Calculated properties

## alpha-quartz SiO2 (P3221), Al on Si's site next to interstitial H, charge 0, C1 symmetry, atom: the defect's H, with 1 O as neighbours
DFT-r2SCAN results
H...O separation to the closest acceptor toward which the O-H bond is directed: 2.19 Å
O···O distance to the nearest acceptor that the O–H bond points toward: 3.17 Å
angle at H between the donor O and the nearest acceptor (O) that the O-H group faces: 177 °

## ferroelectric orthorhombic HfO2, hydrogen-vacancy pair (H_i–Vac_Hf), charge -3, C1 symmetry, atom: the defect's H, with 1 O as neighbours
DFT-r2SCAN results
H...O separation to the closest acceptor toward which the O-H bond is directed: 2.32 Å
O···O distance to the nearest acceptor that the O–H bond points toward: 2.75 Å
angle at H between the donor O and the nearest acceptor (O) that the O-H group faces: 106 °

## ZnGaInO4 (P2/m, #10), interstitial hydrogen (H_i), Ga and Zn ordered in rows, charge +1, C1 but nearly Cs symmetry, atom: the defect's H, with 1 O as neighbours
DFT-r2SCAN results
H...O separation to the closest acceptor toward which the O-H bond is directed: 2.1 Å
O···O distance to the nearest acceptor that the O–H bond points toward: 2.78 Å
angle at H between the donor O and the nearest acceptor (O) that the O-H group faces: 126 °

## wurtzite ZnO (P63mc), Sn on Zn's site next to interstitial H, charge +1, Cs symmetry, atom: the defect's H, with 1 O as neighbours
DFT-r2SCAN results
H...O separation to the closest acceptor toward which the O-H bond is directed: 2.09 Å
O···O distance to the nearest acceptor that the O–H bond points toward: 2.65 Å
angle at H between the donor O and the nearest acceptor (O) that the O-H group faces: 115 °

## zircon-type HfSiO4, hydrogen-vacancy pair (H_i–Vac_Si), charge -3, C1 but nearly Cs symmetry, atom: the defect's H, with 1 O as neighbours
DFT-r2SCAN results
H...O separation to the closest acceptor toward which the O-H bond is directed: 2.01 Å
O···O distance to the nearest acceptor that the O–H bond points toward: 2.87 Å
angle at H between the donor O and the nearest acceptor (O) that the O-H group faces: 145 °

## anatase (TiO2), interstitial hydrogen (H_i), charge +1, Cs symmetry, atom: the defect's H, with 1 O as neighbours
DFT-r2SCAN results
H...O separation to the closest acceptor toward which the O-H bond is directed: 2.11 Å
O···O distance to the nearest acceptor that the O–H bond points toward: 2.6 Å
angle at H between the donor O and the nearest acceptor (O) that the O-H group faces: 109 °

## alpha-Al2O3, hydrogen-gallium pair (H_i–Ga_Al), charge +1, C1 symmetry, atom: the defect's H, with 1 O as neighbours
DFT-r2SCAN results
H...O separation to the closest acceptor toward which the O-H bond is directed: 1.73 Å
O···O distance to the nearest acceptor that the O–H bond points toward: 2.57 Å
angle at H between the donor O and the nearest acceptor (O) that the O-H group faces: 141 °